a-Al$_{2}$O$_{3}$ (7.2 F/nm²), etch step HCl(g) → Cl (on 1 Al) + H (on 1 O), with the surface's O-Al and O-Al parted (HCl splitting its H-Cl bond, starting over Al and O), 1.11 nm² surface cell
functional: r²SCAN+rVV10
remark: one patch of a glass that a learned potential made; the surface is metastable, as it has a lower form
highest occupied level of the slab (before the step, relative to vacuum): -8.39 eV
lowest unoccupied level of the slab (before the step, relative to vacuum): -3.91 eV
change in the cell's outward dipole (at the transition state, from the surface before the step): -0.02 e Å

α-cristobalite SiO$_{2}$(101) surface with 4.9 single silanol groups/nm², reaction O-GaEt2* + O → O-GaEt(CH2CH2)* + OH (hydrogen abstraction by a radical; following O-H* + GaEt3 → O-GaEt2* + C2H6; the grafted Ga is bonded to one O and one OH of the surface), 1.63 nm² supercell
functional: r²SCAN+rVV10
highest occupied level of the slab (before the step, relative to vacuum): -6.14 eV
lowest unoccupied level of the slab (before the step, relative to vacuum): -1.47 eV
highest occupied level of the slab (after the step, with any gaseous product gone, relative to vacuum): -4.27 eV
lowest unoccupied level of the slab (after the step, with any gaseous product gone, relative to vacuum): -1.98 eV

Si(100)-2×1 slab with the dangling bond of every dimer atom saturated by one H, reaction Si-H* + Si3H8 → Si-SiH2(SiH3)* + SiH4 (ligand exchange on a hydrogen-ended surface), 1.18 nm² supercell
functional: r²SCAN+rVV10
remark: its k-points omit Γ, so the gap may be too wide
highest occupied level of the slab (before the step, relative to vacuum): -5.25 eV
lowest unoccupied level of the slab (before the step, relative to vacuum): -3.56 eV
highest occupied level of the slab (after the step, with any gaseous product gone, relative to vacuum): -5.24 eV

AlN(10$\bar{1}$0) with coadsorbed NH$_{2}$ (one on each surface Al) and H (one on each surface N), etch step *Al + *NH + HCl(g) + H2O(g) → *Al-Cl + *NH-H + H2O(g) (HCl splitting its H-Cl bond over Al and NH, with H2O as the proton's relay), 0.93 nm² surface cell
functional: r²SCAN+rVV10
highest occupied level of the slab (before the step, relative to vacuum): -5.28 eV
lowest unoccupied level of the slab (before the step, relative to vacuum): -1.14 eV
highest occupied level of the slab (after the step, with any gaseous product gone, relative to vacuum): -5.57 eV
lowest unoccupied level of the slab (after the step, with any gaseous product gone, relative to vacuum): -1.67 eV

Si0.5Ge0.5(100)-(2×1), with one F on each dimer atom, etch step F2(g) → F (on a further Ge and a further Si) + F (on the site's neighbour Si), with the surface's Ge-Si parted (the first reaction of F2 near the Ge-Si back bond of (*Ge)(*Si)(*SiF)GeF), at a site with one Ge that starts bonded to F at 1.75, Si at 2.40, Si at 2.47 and Ge at 2.44 Å, 1.22 nm² cell
functional: r²SCAN+rVV10
remark: its k-points omit Γ, so the gap may be too wide; one random arrangement of the alloy
highest occupied level of the slab (before the step, relative to vacuum): -7.05 eV
lowest unoccupied level of the slab (before the step, relative to vacuum): -5.64 eV

otherwise uncovered AlAs(110), reaction CH3* + H* → CH4(g) (recombinative desorption) at two top atoms that face each other across a trough (Al-CH3 and As-H), 1.36 nm² supercell
functional: r²SCAN+rVV10
remark: its k-points omit Γ, so the gap may be too wide
highest occupied level of the slab (before the step, relative to vacuum): -5.61 eV
lowest unoccupied level of the slab (before the step, relative to vacuum): -3.86 eV
highest occupied level of the slab (after the step, with any gaseous product gone, relative to vacuum): -5.81 eV

fluorinated bixbyite Y$_{2}$O$_{3}$(111), with 9.3 F per nm², etch step *YF2 + HF(g) → *YF2-F + H (on 1 O) (HF splitting its H-F bond), initial Y coordination: O at 2.20, O at 2.22, O at 2.28, O at 2.33, F at 2.29, F at 2.38 Å, lateral cell area 1.94 nm²
functional: r²SCAN+rVV10
remark: one edge is a state of the slab's back; the surface has many forms, and lower ones may exist
highest occupied level of the slab (before the step, relative to vacuum): -5.62 eV
lowest unoccupied level of the slab (before the step, relative to vacuum): -2.05 eV

H-covered diamond(111), neutral N atom on C's site, 0.88 nm² supercell
functional: r²SCAN+rVV10
remark: a carrier lies partly on the slab's underside; its k-points omit Γ, so the gap may be too wide
highest occupied level of the slab (with N in the top atomic layer, without that site's H, relative to vacuum): -3.91 eV
lowest unoccupied level of the slab (with N in the top atomic layer, without that site's H, relative to vacuum): -0.72 eV